MgAg2SiTe4 (I-42m) by r²SCAN -> LTC in the direction of easiest heat flow at 300 K from the phonon Boltzmann equation at the r2SCAN level 1.32 W/m·K